Calculated properties

Calculations on an isolated neutral P–V atom pair (zero of energy at infinitely separated atoms, lowest electronic state obtained) with scalar-relativistic ωB97M-V (remark: not checked against measurements) yield a potential energy of interaction with the atoms 0.45 Å apart of 1001.7 eV, a potential energy of interaction with the atoms 0.5 Å apart of 747.3 eV, a potential energy of interaction with the atoms 0.6 Å apart of 445.5 eV, a potential energy of interaction with the atoms 0.7 Å apart of 284.0 eV, a potential energy of interaction with the atoms 0.8 Å apart of 178.3 eV and a potential energy of interaction with the atoms 0.9 Å apart of 108.2 eV.
Calculations on O vacancy in amorphous Ga–Zn–O with a cation ratio Ga:Zn of 1:1 (electron chemical potential at the CBM, 32 sampled sites that can bind excess electrons) with HSE06 (relaxed in HSE06) (remark: a learned potential made the glass; not checked against measurements) yield a percentage of sites whose stable charge state is 0 of 88 % and a percentage of sites whose stable charge state is +2 of 12 %.
Calculations on Mg on the Ru site at the Σ3 (112)[11̄0] symmetric tilt grain boundary of CsCl-type RuAl (GB solute coverage = 1.15 atoms nm⁻²) with GGA-PBEsol (remark: not checked against measurements) yield an energy of segregation from the same kind of site in bulk RuAl to the most stable site (negative if bound) of -0.48 eV.
Calculations on the electron-induced heterolysis VO(OH)₃ → VO(OH)₂⁺ + OH⁻ in the gas phase with B2GP-PLYP-D3(BJ)//ωB97X-D3(BJ) (remark: not checked against measurements) yield a thermochemical threshold at 0 K of 10.92 eV.
With HSE, we obtain for the vacancy–F complex (VSn–FO) in cassiterite (SnO₂) (charge -2, spin 1/2, about C1 symmetry, nucleus: Sn with 6 O at 1.93 to 2.12 Å, 2.1 Å from the atom with the most spin) (remark: the isotropic part lacks core polarization) an a_iso(¹¹⁹Sn) of 160 MHz and a ¹¹⁹Sn dipolar hyperfine coupling T (A∥ = a_iso + 2T) of 6.07 MHz.
With HSE, we obtain for a Mg interstitial (Mgᵢ) in B3 AlAs (remark: the guest may have taken a host atom's site) a shortest Mg–As bond length, q = 0 of 2.41 Å.
With r2SCAN+rVV10, we obtain for HfO₂:La (Pca2₁, 6.25% cation-site substitution, 1.56% of O sites vacant for charge balance) ((001) thin film under -3% biaxial strain, one quasirandom Hf₃₀La₂O₆₃ supercell) a La effective coordination number of 6.6, a mean bond length around La of 2.387 Å, a Hf effective coordination number of 6.6, a mean bond length around Hf of 2.106 Å, an O effective coordination number of 3.3 and a mean bond length around O of 2.109 Å.
With r2SCAN molecular dynamics, we obtain for a recoiling Si atom in SiC (space group P63mc) (4H polytype, on one of the polytype's inequivalent sites, bonded to 4 C, 192-atom cell at 0 K, kicked along [0 1 -1 0.21], 68° from pointing at a bonded neighbour, on a line that passes 1.7 Å from the Si atom 2.6 Å ahead, one trajectory after a recoil of 24.8 eV) a PE at 38.89 fs, referenced to the perfect lattice of 19.46 eV, a PE at 54.76 fs, referenced to the perfect lattice of 21.43 eV, a PE at 84.01 fs, referenced to the perfect lattice of 18.94 eV, a PE at 123 fs, referenced to the perfect lattice of 18.91 eV, a PE at 184.73 fs, referenced to the perfect lattice of 17.65 eV and a PE at 275.7 fs, referenced to the perfect lattice of 16.62 eV.